## gas-phase reaction MoF5(NHMe) → MoF5 + NHMe
ωB97M(2)//PBE0-D3(BJ) results
remark: not checked against measurements
bond dissociation enthalpy, ΔH_298: 225.2 kJ/mol

## the gas-phase reaction CuCl(C2Me2) → CuCl + butyne, C2Me2: 2-butyne, butyne: 2-butyne
ωB97M(2)//PBE0-D3(BJ) results
remark: this method missed its lab check
bond dissociation enthalpy, ΔH_298: 191.9 kJ/mol

## gas-phase reaction YCl3(NMe3) → YCl3 + NMe3
CCSD(T)//PBE0-D3(BJ) results
remark: not checked against measurements
bond dissociation enthalpy, ΔH_298: 173.7 kJ/mol

## gas-phase reaction CoCl2(OH2) → CoCl2 + H2O
ωB97M-V//PBE0-D3(BJ) results
remark: this method missed its lab check
bond dissociation enthalpy, ΔH_298: 64.4 kJ/mol
reaction Gibbs free energy at 298 K and 1 bar: 32 kJ/mol
reaction Gibbs free energy at 500 K and 1 bar: 10 kJ/mol
reaction Gibbs free energy at 700 K and 1 bar: -12 kJ/mol

## the gas-phase reaction Ir(CO)3 → Ir(CO)2 + CO
r²SCAN-D4//PBE0-D3(BJ) results
remark: not checked against measurements; spin-orbit coupling is treated only roughly
bond dissociation enthalpy, ΔH_298: 174.5 kJ/mol

## gas-phase reaction Sn(NMe2)2(OiPr)2 → Sn(NMe2)(OiPr)2 + NMe2
ωB97M(2)//PBE0-D3(BJ) results
remark: not checked against measurements
bond dissociation enthalpy, ΔH_298: 252.1 kJ/mol

## gas-phase reaction PI → P + I
ωB97M(2)//PBE0-D3(BJ) results
bond dissociation enthalpy, ΔH_298: 201.8 kJ/mol

## the gas-phase reaction WF3(OH)3 → WF2(OH)3 + F
CCSD(T)//PBE0-D3(BJ) results
bond dissociation enthalpy, ΔH_298: 454.8 kJ/mol

## the gas-phase reaction POCl3 → PCl3 + O
ωB97M(2)//PBE0-D3(BJ) results
remark: not checked against measurements
bond dissociation enthalpy, ΔH_298: 511.8 kJ/mol

## gas-phase reaction VCl3(NCO) → VCl3 + NCO
PBE0-D3(BJ) results
remark: not checked against measurements
bond dissociation enthalpy, ΔH_298: 308.2 kJ/mol
ΔS_rxn at 298 K and 1 bar: 158 J/(mol K)

## gas-phase reaction Mo(OEt)4 → Mo(OEt)3 + OEt
ωB97M-V//PBE0-D3(BJ) results
remark: not checked against measurements
bond dissociation enthalpy, ΔH_298: 309.1 kJ/mol
reaction Gibbs free energy at 298 K and 1 bar: 253 kJ/mol
reaction Gibbs free energy at 500 K and 1 bar: 213 kJ/mol
reaction Gibbs free energy at 700 K and 1 bar: 174 kJ/mol

## gas-phase reaction SnCl4(AsH3) → SnCl4 + AsH3
ωB97M(2)//PBE0-D3(BJ) results
remark: not checked against measurements; a ligand is only loosely held
bond dissociation enthalpy, ΔH_298: 6.3 kJ/mol

## gas-phase reaction V(iBu)Cl3 → VCl3 + iBu
PBE0-D3(BJ) results
bond dissociation enthalpy, ΔH_298: 167.5 kJ/mol
ΔS_rxn at 298 K and 1 bar: 199 J/(mol K)

## gas-phase reaction TaCl5(thf) → TaCl5 + THF, thf: tetrahydrofuran
ωB97M(2)//PBE0-D3(BJ) results
remark: not checked against measurements
bond dissociation enthalpy, ΔH_298: 110.3 kJ/mol

## the gas-phase reaction Fe(CO)4(PF3) → Fe(CO)3(PF3) + CO
CCSD(T)//PBE0-D3(BJ) results
bond dissociation enthalpy, ΔH_298: 180.7 kJ/mol

## gas-phase reaction Y(OAc)3 → Y(OAc)2 + OAc
PBE0-D3(BJ) results
remark: not checked against measurements; the functionals disagree widely
bond dissociation enthalpy, ΔH_298: 568.7 kJ/mol
ΔS_rxn at 298 K and 1 bar: 182 J/(mol K)

## the gas-phase reaction Fe(vtms)(CO)4 → Fe(vtms)(CO)3 + CO, vtms: vinyltrimethylsilane
ωB97M-V//PBE0-D3(BJ) results
remark: this method missed its lab check; a ground state's spin is unsure
bond dissociation enthalpy, ΔH_298: 113.0 kJ/mol
reaction Gibbs free energy at 298 K and 1 bar: 68 kJ/mol
reaction Gibbs free energy at 500 K and 1 bar: 37 kJ/mol
reaction Gibbs free energy at 700 K and 1 bar: 6 kJ/mol

## gas-phase reaction CHF3 → CF3 + H
r²SCAN-D4//PBE0-D3(BJ) results
bond dissociation enthalpy, ΔH_298: 419.9 kJ/mol

## gas-phase reaction WO(OiPr)4 → WO(OiPr)3 + OiPr
r²SCAN-D4//PBE0-D3(BJ) results
remark: not checked against measurements
bond dissociation enthalpy, ΔH_298: 376.3 kJ/mol

## gas-phase reaction SnCpMe3 → SnCpMe2 + Me
ωB97M-V//PBE0-D3(BJ) results
bond dissociation enthalpy, ΔH_298: 287.5 kJ/mol
reaction Gibbs free energy at 298 K and 1 bar: 241 kJ/mol
reaction Gibbs free energy at 500 K and 1 bar: 208 kJ/mol
reaction Gibbs free energy at 700 K and 1 bar: 175 kJ/mol

## gas-phase reaction AlH3(PH3) → AlH3 + PH3
r²SCAN-D4//PBE0-D3(BJ) results
remark: this method missed its lab check
bond dissociation enthalpy, ΔH_298: 67.0 kJ/mol

## gas-phase reaction IF5 → IF4 + F
ωB97M(2)//PBE0-D3(BJ) results
remark: not checked against measurements
bond dissociation enthalpy, ΔH_298: 380.1 kJ/mol

## the gas-phase reaction MoF5(OtBu) → MoF5 + OtBu
ωB97M-V//PBE0-D3(BJ) results
remark: not checked against measurements; unsure, as CCSD(T) disagrees
bond dissociation enthalpy, ΔH_298: 259.7 kJ/mol
reaction Gibbs free energy at 298 K and 1 bar: 205 kJ/mol
reaction Gibbs free energy at 500 K and 1 bar: 166 kJ/mol
reaction Gibbs free energy at 700 K and 1 bar: 128 kJ/mol

## gas-phase reaction GaH2(NHMe) → GaH2 + NHMe
ωB97M-V//PBE0-D3(BJ) results
remark: not checked against measurements
bond dissociation enthalpy, ΔH_298: 359.4 kJ/mol
reaction Gibbs free energy at 298 K and 1 bar: 310 kJ/mol
reaction Gibbs free energy at 500 K and 1 bar: 276 kJ/mol
reaction Gibbs free energy at 700 K and 1 bar: 243 kJ/mol

## gas-phase reaction Co(CO)2(NO)(OH2) → Co(CO)(NO)(OH2) + CO
ωB97M-V//PBE0-D3(BJ) results
remark: this method missed its lab check; the functionals disagree widely; spin-contaminated
bond dissociation enthalpy, ΔH_298: 97.3 kJ/mol
reaction Gibbs free energy at 298 K and 1 bar: 52 kJ/mol
reaction Gibbs free energy at 500 K and 1 bar: 19 kJ/mol
reaction Gibbs free energy at 700 K and 1 bar: -14 kJ/mol

## gas-phase reaction Ag(hfac) → Ag + hfac, hfac: hexafluoroacetylacetonato
CCSD(T)//PBE0-D3(BJ) results
remark: not checked against measurements
bond dissociation enthalpy, ΔH_298: 282.4 kJ/mol

## gas-phase reaction SnCl2(PMe3) → SnCl2 + PMe3
PBE0-D3(BJ) results
remark: not checked against measurements
bond dissociation enthalpy, ΔH_298: 115.6 kJ/mol
ΔS_rxn at 298 K and 1 bar: 154 J/(mol K)

## gas-phase reaction Te(iPr)Cl → TeCl + iPr
r²SCAN-D4//PBE0-D3(BJ) results
remark: spin-orbit coupling is treated only roughly
bond dissociation enthalpy, ΔH_298: 184.0 kJ/mol

## gas-phase reaction Ru(CO)4(PEt3) → Ru(CO)3(PEt3) + CO
ωB97M-V//PBE0-D3(BJ) results
remark: this method missed its lab check
bond dissociation enthalpy, ΔH_298: 140.2 kJ/mol
reaction Gibbs free energy at 298 K and 1 bar: 91 kJ/mol
reaction Gibbs free energy at 500 K and 1 bar: 58 kJ/mol
reaction Gibbs free energy at 700 K and 1 bar: 26 kJ/mol

## gas-phase reaction Mo(C2H4)(CO)5 → Mo(C2H4)(CO)4 + CO
ωB97M-V//PBE0-D3(BJ) results
remark: this method missed its lab check
bond dissociation enthalpy, ΔH_298: 136.8 kJ/mol
reaction Gibbs free energy at 298 K and 1 bar: 89 kJ/mol
reaction Gibbs free energy at 500 K and 1 bar: 56 kJ/mol
reaction Gibbs free energy at 700 K and 1 bar: 23 kJ/mol

## gas-phase reaction MoFCl4 → MoCl4 + F
CCSD(T)//PBE0-D3(BJ) results
bond dissociation enthalpy, ΔH_298: 315.7 kJ/mol

## gas-phase reaction CoCp(CO)(NMe3) → CoCp(NMe3) + CO
r²SCAN-D4//PBE0-D3(BJ) results
remark: this method missed its lab check; a ground state's spin is unsure
bond dissociation enthalpy, ΔH_298: 161.8 kJ/mol